First-principles data

[LDA] NaCuAs (space group #194) (remark: doubtful): density of states within about 0.4 eV of the Fermi level = 0.530 states/eV per atom
[r2SCAN] TiVTe4, nanosheet: density of states within about 0.4 eV of the Fermi level = 0.460 states/eV per atom, spin polarisation near the Fermi level = 44.53 %, largest spin moment on one atom = 1.628 μB
[PBEsol] Co2CuAg (space group #187), gold-for-cobalt substitution (next to 6 Co and 6 Cu), 6.25% Au doping: density of states within about 0.4 eV of the Fermi level = 1.045 states/eV per atom, spin polarisation near the Fermi level = -68.15 %, net spin moment of the cell = 24.19 μB, largest spin moment on one atom = 1.758 μB
[PBE] MnP-type PtSi: density of states within about 0.4 eV of the Fermi level = 0.238 states/eV per atom
[r2SCAN] PdCo3 (space group #187): density of states within about 0.4 eV of the Fermi level = 0.751 states/eV per atom, spin polarisation near the Fermi level = -65.14 %, largest spin moment on one atom = 1.977 μB
[r2SCAN] ZrW2 (space group Fd-3m): density of states within about 0.4 eV of the Fermi level = 0.441 states/eV per atom
[GFN1-xTB (tight binding)] SnSi5C3Ge3 (space group #156): density of states within about 0.4 eV of the Fermi level = 0.106 states/eV per atom
[PBEsol] Re2Ni4GaAl (space group #12), neutral rhenium-on-gallium antisite, 32-atom supercell: density of states within about 0.4 eV of the Fermi level = 1.058 states/eV per atom
[r2SCAN] Ti5Ga4 (space group #193), indium-for-gallium substitution (9-fold site), 1 out of 16: density of states within about 0.4 eV of the Fermi level = 0.925 states/eV per atom
[AM05] Ni3Cu3Sb2 (space group #115): density of states within about 0.4 eV of the Fermi level = 0.535 states/eV per atom
[PBE] LiRhAl2 (space group #139), neutral rhodium vacancy defect, biaxially strained by +2% in the (001) plane, cell of 32 atoms: density of states within about 0.4 eV of the Fermi level = 0.367 states/eV per atom
[PBEsol] Nb5MoN6 (space group P-6m2): density of states within about 0.4 eV of the Fermi level = 0.276 states/eV per atom
[PBEsol] theta-CuGa2, platinum-for-copper substitution, 25% Pt doping, -0.75% biaxial strain in the (001) plane: density of states within about 0.4 eV of the Fermi level = 0.262 states/eV per atom
[PBEsol] Nb5C2N3 (space group #187), neutral nitrogen-on-carbon antisite, 40-atom supercell: density of states within about 0.4 eV of the Fermi level = 0.396 states/eV per atom
[PBEsol] Sc3CuRu2 (space group #164): density of states within about 0.4 eV of the Fermi level = 0.518 states/eV per atom
[PBE+D3(BJ)] TaWS3Te (space group #156), nitrogen-for-sulfur substitution (site 3 of 3), 8.33% N doping: density of states within about 0.4 eV of the Fermi level = 0.403 states/eV per atom
[r2SCAN] Hf2TiSe4Te2 (space group #156), bromine-for-tellurium substitution (next to 3 Hf), 25% Br doping (remark: doubtful): density of states within about 0.4 eV of the Fermi level = 0.267 states/eV per atom
[rSCAN] Ga4NAs3 (space group Cm): density of states within about 0.4 eV of the Fermi level = 0.051 states/eV per atom
[LDA] HfNbZr4Ti2Si8 (space group Pm): density of states within about 0.4 eV of the Fermi level = 0.384 states/eV per atom
[PBE+D3(BJ)] ordered HfSe0.5Te1.5 (space group #156), phosphorus-for-selenium substitution, 1 out of 4: density of states within about 0.4 eV of the Fermi level = 0.408 states/eV per atom
[revTPSS] TaWMo2P4 (space group #8), neutral interstitial phosphorus, 24-atom supercell: density of states within about 0.4 eV of the Fermi level = 0.460 states/eV per atom
[SCAN] VWN2 (space group #187), oxygen-for-nitrogen substitution, 12.5% O doping: density of states within about 0.4 eV of the Fermi level = 0.519 states/eV per atom
[MS2] PbSiGe2 (space group R3m), neutral Ge vacancy (next to 3 Pb and 1 Si), 28-atom cell: density of states within about 0.4 eV of the Fermi level = 0.238 states/eV per atom
[AM05] NbWS3Se (space group #156), bismuth-for-niobium substitution, 1 out of 4: density of states within about 0.4 eV of the Fermi level = 0.283 states/eV per atom
[PBEsol] SnSi9C2 (space group Cm), neutral H interstitial, 36-atom cell: density of states within about 0.4 eV of the Fermi level = 0.154 states/eV per atom
[PBEsol] Mo2GeSi3 (space group Amm2), In substituting for Si (next to 3 Ge, 5 Mo and 2 Si), 8.33% In: density of states within about 0.4 eV of the Fermi level = 0.204 states/eV per atom
[PBE] La5Sb3 (space group #193), lead-for-antimony substitution, 1 out of 12: density of states within about 0.4 eV of the Fermi level = 1.058 states/eV per atom
[PBE] ordered Sn0.875Ge0.125 (space group #215), phosphorus-for-germanium substitution, 1 out of 4: density of states within about 0.4 eV of the Fermi level = 0.156 states/eV per atom
[r2SCAN] Hf4Co7Ge6 (space group #229), neutral hafnium vacancy defect, 34-atom supercell: density of states within about 0.4 eV of the Fermi level = 0.422 states/eV per atom
[r2SCAN] CsCl-type LiHg (space group Pm-3m), neutral Li vacancy, 32-atom cell: density of states within about 0.4 eV of the Fermi level = 0.305 states/eV per atom
[PBE] Co2FeSi (space group Fm-3m) (remark: doubtful): density of states within about 0.4 eV of the Fermi level = 0.720 states/eV per atom, spin polarisation near the Fermi level = -45.06 %
[PBEsol] TiNb2MoSi8 (space group C222), Ga substituting for Si (next to 1 Mo, 3 Nb, 9 Si and 1 Ti), 1 in 16: density of states within about 0.4 eV of the Fermi level = 0.379 states/eV per atom